{"formula": "Rh3La2Si5", "sg": "Ibam, no. 72", "case": "at the r2SCAN equilibrium geometry, lattice constants ordered c < a < b", "xc": "HSE06 + Boltzmann transport with a constant mean free path", "remark": "the same calculation in r2SCAN missed its lab check", "ordinary weak-field Hall coefficient at 295 K (negative if electron-like) (field along a) [×10⁻¹⁰ m³/C]": -2.37, "ordinary weak-field Hall coefficient at 295 K (negative if electron-like) (field along b) [×10⁻¹⁰ m³/C]": -5.62, "ordinary weak-field Hall coefficient at 295 K (negative if electron-like) (field along c) [×10⁻¹⁰ m³/C]": -4.36, "ordinary weak-field Hall coefficient at 295 K (negative if electron-like) (averaged over directions) [×10⁻¹⁰ m³/C]": -4.12}
{"formula": "NiSi", "sg": "Pnma, no. 62", "case": "freestanding 3 nm (010) film, at 300 K, for charge transport in the [001] direction in a slab of 18 atomic planes", "xc": "DFT (r2SCAN)", "remark": "not checked against measurements", "ballistic conductance per width (Fermi level shifted by -0.2 eV) [G₀/nm]": 16.0, "ballistic conductance per width (Fermi level shifted by -0.1 eV) [G₀/nm]": 15.5, "ballistic conductance per width (Fermi level shifted by +0.1 eV) [G₀/nm]": 16.9, "ballistic conductance per width (Fermi level shifted by +0.2 eV) [G₀/nm]": 17.2}
{"formula": "the gas-phase dissociative ionization e⁻ + ZrCp(NH2) → ZrCp + NH2⁺ + 2 e⁻", "xc": "ωB97M-V//ωB97X-D3(BJ)", "remark": "not checked against measurements; a ground state's spin is unsure", "thermochemical threshold energy at 0 K [eV]": 15.53}
{"formula": "TaN", "sg": "Fm-3m, no. 225", "case": "Al randomly substituted for Ta, 2.9 defects per 100 lattice sites, i.e. 6% of the Ta sublattice", "xc": "LDA on PBEsol geometries", "remark": "the perfect host distorts too", "density of states at the Fermi level [states/(eV atom)]": 0.30}